Simulation summary

initially bare Cu(110), after adsorbing 2.8 O per nm², reaction O(g) → O(surface), 0.72 nm² cell by r2SCAN+rVV10 (remark: this method missed its lab check; a rebuilt layer, which a real surface needn't reach) -> ΔEr averaged over coverage from 0 to this value -4.87 eV
quartz (SiO2) in P3_221, Ir-for-Si substitution, charge state 0, total spin 3/2, approximate point group C1 by DD-PBE0 on HSE06 geometries -> total spin-up minus spin-down population of the Ir atoms 2.01 electrons, total spin-up minus spin-down population of the O atoms 0.96 electrons, total spin-up minus spin-down population of the Si atoms 0.03 electrons
W(NtBu)2(NMe2)2 adsorbed on amorphous Al2O3 with 7.2 OH per nm², molecular adsorption, coverage 0.45 nm⁻² by RPBE-D3//r2SCAN+rVV10 (remark: not checked against measurements; one small patch, and a learned potential made the glass; the surface is metastable, as it has a lower form; at best metastable, as a reacted form is lower in r2SCAN+rVV10) -> adsorption energy (negative if bound) -1.50 eV
one Au atom on substrate-free monolayer 1H-MoS2 with one vacant Mo site, as adsorbed, periodic sheet model with 80 atoms by HSE06+rVV10 on r2SCAN+rVV10 geometries -> E_HOMO vs. vacuum level on the side with the atom -5.91 eV, LUMO energy relative to the vacuum level on the atom's side -4.95 eV
amorphous In-Ga-Zn oxide (In:Ga:Zn = 1:1:4), 12 O atoms (those within 4 Å of the defect) at an O vacancy (charge 0; the missing O was bonded to 1 In, 1 Ga and 1 Zn; nearest metals In at 1.9 Å, Zn at 2.0 Å, Ga at 2.0 Å, Zn at 3.2 Å and Zn at 3.3 Å) by DFT-r2SCAN (remark: not checked against measurements; a learned potential made the glass; it may ionize in a larger cell) -> average initial-state O 1s BE shift vs. the same atoms in the defect-free cell 0.14 eV
O* on clean TaC(100), coverage of 0.78 × 10¹⁴ cm⁻² by vdW-DF2 (remark: a bond of the surface opens) -> shortest O_ads–Ta_surf bond distance 1.76 angstrom
a-Si3N4 surface at coverages of 4.3 nm⁻² for NH2 and 4.3 nm⁻² for NH, C atom (in C2H4O; bonded to 3 H and C) of reacted MeCHO (inserted into a surface Si-N bond), coverage 0.86 × 10¹⁴ cm⁻² by HSE06 ΔSCF on r2SCAN+rVV10 geometries (remark: its lab check passed, but had no case like this; one small patch, and a learned potential made the glass; the surface is metastable, as it has a lower form; other products may be lower) -> carbon 1s ionisation energy referred to the adsorbate-free surface's vacuum level after calibration against a single measured line 289.24 eV
formation of SiFI* and an adsorbed iodine atom from SiFI2* on silicon-terminated C49-type TiSi2(021) (Miller indices for a < c < b) by optB88-vdW//rev-vdW-DF2 (remark: not checked against measurements) -> ΔEr (each adsorbed species calculated separately) -0.77 eV
symmetric [1-10] tilt boundary Σ19 (116) with B solute in its core in body-centred cubic Mo, interstitial segregant, 1.63 atoms/nm² of boundary by r2SCAN + Landauer transport (remark: this method missed its lab check on pure metals' clean boundaries; may not be converged) -> solute-induced increase in specific grain boundary resistance -0.059 fΩ m², area-specific resistance 0.792 fΩ m², mean electron reflectance 49.4 %, Landauer conductance divided by cross-sectional area 0.6243 ×10¹⁵ S/m²
TiCl4 adsorbed on bare monoclinic ZrO2(-111), coverage 0.75 per nm², intact by RPA@PBEsol//r2SCAN+rVV10 (remark: not checked against measurements) -> adsorption energy (negative if bound) -2.83 eV
the reaction CH2C(CH)OH* → CH2C(CH)O* + H* on Rh(111) by harmonic transition-state theory on RPBE//rev-vdW-DF2 -> 200 °C forward rate constant, log10(k/s⁻¹) 3.9, 300 °C forward rate constant, log10(k/s⁻¹) 5.4, 400 °C forward rate constant, log10(k/s⁻¹) 6.5, base-10 logarithm of the per-site reverse rate constant in s⁻¹ at 300 °C and unit coverages 7.1
one Pd atom on free-standing pristine monolayer 1H-TaS2, where it lands by rev-vdW-DF2 -> Pd Bader charge 0.24 e, Pd magnetic moment (Hirshfeld) 0.00 μ_B, total magnetization 0 μ_B, shortest Pd-S distance 2.38 angstrom, shortest Pd-Ta distance 2.83 angstrom
LiPd in P-6m2 by RPBE + Boltzmann transport (remark: the same calculation in r2SCAN missed its lab check) -> electrical resistivity due to phonon scattering at 373 K, current along a 3.31 uOhm cm, electrical resistivity due to phonon scattering at 373 K, current along c 11.9 uOhm cm, orientationally averaged phonon-limited resistivity at 373 K 4.36 uOhm cm
BAs in F-43m, coherent twin boundary on (111), a rotation twin, with 2×10²⁰ free electrons per cm³ by PBEsol on r2SCAN geometries (remark: not checked against measurements) -> fault energy per unit area 4.0 mJ/m²
BN in F-43m, P at an interstitial site by DD-RSH-CAM (remark: the guest may have taken a host atom's site) -> dNN(P–N) at q = +3 1.68 angstrom, dNN(P–N) at q = +1 1.68 angstrom, dNN(P–N) at q = 0 1.68 angstrom
chlorine replacing aluminum at a Σ5 (210)[001] symmetrical tilt boundary in CsCl-structured NiAl, 1.36 solute atoms/nm² by r2SCAN + Landauer transport (remark: this method missed its lab check on pure metals' clean boundaries; may not be converged) -> solute-induced increase in specific grain boundary resistance 0.095 fΩ m², area-specific resistance 0.912 fΩ m², mean electron reflectance 48.1 %, Landauer conductance divided by cross-sectional area 0.5277 ×10¹⁵ S/m²
gaseous ZnCl(dmp), name: chloro(3-dimethylaminopropyl)zinc by ωB97M-V//ωB97X-D3(BJ) (remark: not checked against measurements) -> VIE 8.77 eV, first adiabatic ionization energy 7.97 eV
the gas-phase dissociation CF3COOH → CF3 + HOCO, parent molecule: trifluoroacetic acid by B2GP-PLYP-D3(BJ)//ωB97X-D3(BJ) (remark: not checked against measurements) -> dissociation energy at 0 K 3.75 eV
a-HfO2 with an OH site density of 6.7 sites/nm², reaction O-[C4H12NSi]* + HfCp2Me2 → O-Hf(C5H5)2Me* + [C4H12NSi]Me (HfCp2Me2 = bis(cyclopentadienyl)dimethylhafnium) at a full inhibitor layer of bis(dimethylamino)dimethylsilane (bound by SiMe2(NMe2)2 + H* → SiC4H12N* + C2H7N; 1.7 per nm²), less one molecule per cell,, 1.19 nm² supercell, gas pressure 10 Pa by transition-state theory on rev-vdW-DF2//r2SCAN+rVV10 (remark: not checked against measurements; an unconfirmed saddle; one patch of a glass that a learned potential made; other bonds change too; with estimated vibrations) -> lg(r_net / s⁻¹) per site, competing pathways excluded, T = 150 °C -24.2, lg(r_net / s⁻¹) per site, competing pathways excluded, T = 250 °C -20.2, lg(r_net / s⁻¹) per site, competing pathways excluded, T = 350 °C -17.4
LuSi in Cmcm by r2SCAN + Boltzmann transport (remark: this method missed its lab check) -> a-axis electron mean free path at 295 K, ρλ/ρph 9.12 nm, electron mean free path in the b direction at 295 K, as the ρλ product over the electron-phonon resistivity 10.2 nm, phonon-limited electron mean free path at 295 K along the c axis, calculated as ρλ divided by the phonon-limited resistivity 8.04 nm, λe along a (current-weighted, T = 295 K) 9.18 nm, current-weighted electron mean free path along the b axis at 295 K 10.5 nm, current-weighted electron MFP along c at 295 K 8.76 nm
gaseous GaCl2(NHtBu), name: (tert-butylamido)dichlorogallium by ωB97X-D3(BJ) -> Hirshfeld charge q(Ga) 0.52 e, Hirshfeld charge q(Cl) per atom -0.22 e, Hirshfeld charge on the tert-butylamido ligand -0.11 e
gas-phase dissociative ionization e⁻ + MoCl4(OiPr) → MoCl4⁺ + OiPr + 2 e⁻ by PBE0-D3(BJ)//ωB97X-D3(BJ) (remark: not checked against measurements) -> thermodynamic energy threshold E_thr at 0 K 11.13 eV
reaction COOH* → CO* + OH* on Mo/Si-terminated tetragonal MoSi2(110) by optB88-vdW//rev-vdW-DF2 (remark: the same calculation in rev-vdW-DF2 missed its lab check) -> activation barrier relative to the adsorbed reactant 0.57 eV
inward diffusion of H at the Ru(0001) surface, 1.7 H atoms/nm², from its most stable site on the surface to that up to 2.15 Å deep, no tunneling by BEEF-vdW + harmonic transition-state theory on rescaled rev-vdW-DF2 geometries and vibrations -> log10 k (k in s⁻¹) at 200 °C 1.8, log10 k (k in s⁻¹) at 300 °C 3.8, log10 k (k in s⁻¹) at 400 °C 5.2
NbAl3 in I4/mmm, (103) surface, outer planes as cut: Nb/Al/Al/Al at depths of 0.0/0.6/1.2/1.7 Å, axes: 3.8 × 3.8 × 8.6 Å by optB88-vdW//rev-vdW-DF2 (remark: not checked against measurements) -> surface energy γ (at mid-range chemical potentials) 2.80 J/m^2
low-density amorphous InGaZnO4 (5.24 g/cm³), O atom (bonded to 1 In, 1 Ga and 1 Zn; 3.04 Å from the defect) at an O vacancy (charge 0; the missing O was bonded to 1 In and 2 Zn; nearest metals In at 1.7 Å, Zn at 1.7 Å, Zn at 2.9 Å, Ga at 3.1 Å and Ga at 3.3 Å) by DFT-r2SCAN (remark: such values missed their lab check; a learned potential made the glass) -> C_Q(¹⁷O) 4.13 MHz, quadrupole asymmetry parameter η 0.28
Al(CH3)2Cp adsorbed on Al-terminated γ-TiAl(110) by detailed balance with unit sticking on rev-vdW-DF2 (remark: this method missed its lab check on binding energies; some starts fell apart, so it may be short-lived) -> desorption rate constant at 200 °C, log10(k/s⁻¹) 7.6, desorption rate constant at 300 °C, log10(k/s⁻¹) 9.6, desorption rate constant at 400 °C, log10(k/s⁻¹) 10.9
monoclinic HfO2(001) on amorphous SiO2, O atom (bonded to 1 H at 0.96 Å and 2 Hf at 2.05 to 2.25 Å; bonded to the added H; 0.3 Å into the monoclinic HfO2 from the interface) at an O vacancy with added 2 H (charge +2; 0.1 Å into the monoclinic HfO2 from the interface) in a stack by r2SCAN ΔSCF on HSE06 geometries (remark: atoms' shifts narrowly missed their lab check; one small model of the interface) -> O 1s binding energy shift with respect to the average peak position within the monoclinic HfO2 without the defect 2.39 eV
a-InGaZnO (In:Ga:Zn = 3:1:2), O atom (bonded to 1 In, 1 Ga and 2 Zn; 2.82 Å from the defect) at interstitial H (charge -1; as H on metal; nearest metals Zn at 1.7 Å, Ga at 1.8 Å, In at 2.6 Å, Ga at 3.2 Å and Zn at 3.2 Å) by DFT-r2SCAN (remark: such values missed their lab check; a learned potential made the glass; usually not the lowest form at this charge; the sign means little, as η is near 1) -> C_Q(¹⁷O) -2.54 MHz, quadrupole asymmetry parameter η 0.95
bare W(110), reaction Zr(NMe2)4 → Zr(NMe2)3* + NMe2* (Zr(NMe2)4 = tetrakis(dimethylamido)zirconium) at a full inhibitor layer of bis(dimethylamino)dimethylsilane (bound by SiMe2(NMe2)2 → SiC4H12N* + C2H6N*; 1.3 per nm²), 1.48 nm² cell by r2SCAN+rVV10 (remark: not checked against measurements; the inhibitors move aside, over an unknown barrier) -> ETS relative to the separated reactants 0.99 eV, surface reaction barrier starting from the adsorbed state 1.78 eV, ETS(inhibited) − ETS(uninhibited), each at its best site 4.70 eV
Si, B on a lattice site adjacent to the vacancy, lowest-energy configuration for each charge state by DFT-HSE06 (remark: the spin is unsure) -> relaxation volume of the defect with charge -1, electron chemical potential at the VBM -21.0 Å3, relaxation volume of the defect with charge -1, electron chemical potential at the CBM -18.1 Å3, linear strain dependence of the formation energy under in-plane biaxial tension on (001), defect charge -1, Fermi level pinned at the valence band edge 161 meV/%, dE_f/dε for uniaxial stress ∥ [110] (ε > 0 in tension, q = -1, EF = E_VBM, min. over orientations) 51 meV/%, maximum strain derivative of the defect formation energy over orientations, uniaxial tension along [110], charge state -1, Fermi level at the VBM 100 meV/%
ZnO, N-for-O substitution, q = -1, defect density 1×10²⁰ cm⁻³, without phonon-carrier scattering, orientational average by HSE06 (partly with r2SCAN force constants) + T-matrix and Boltzmann transport (remark: the same calculation in r2SCAN missed its lab check on dopants that give free carriers; the defect's scattering is probably a little low) -> kL (T = 300 K, boundary scattering length 20 nm) 10.5 W m-1 K-1, kL (T = 300 K, boundary scattering length 100 nm) 21.4 W m-1 K-1, kL (T = 300 K, boundary scattering length 1000 nm) 37.0 W m-1 K-1